Si: silicon with 4 C added, structure afc6fc / PBEsol / E − E_start 2.89 eV
CrCl2 (P2_1/c) / r²SCAN+rVV10 / net spin moment 0.00 μB per atom
SrLaGaO4 (I4mm) / the Bethe-Salpeter equation (on r²SCAN's bands) / Bethe-Salpeter binding energy Eb of the first singlet exciton 0.516 eV / energy offset ΔE of the lowest optically bright exciton from the lowest singlet state 0.000 meV / total oscillator strength per unit volume of the lowest-energy bright exciton 0.55 per nm³ / lowest bright exciton oscillator strength for optimally polarised light 0.8 per nm³ / energy of the lowest singlet exciton relative to the lowest triplet 45.5 meV
ZrPt2Zn (Fm-3m) / r²SCAN / ρ_calc 13.70 g/cm3 / E_compound − E_competing phases 79 meV/atom / cohesive energy 5.53 eV per atom / N(EF) 0.46 per eV per atom
CaIrSi3 (I4mm), (100)-oriented surface / r²SCAN / specific surface energy 1.15 J/m²
SrSnS3 (Pnma) / HSE06 / calculated E_gap 1.58 eV
NaHgPO4 (Cmcm) / r²SCAN / formation energy per atom -1.89 eV per atom
Chevrel-phase TlMo6Se8, (01-12)-oriented surface / r²SCAN / WF 5.19 eV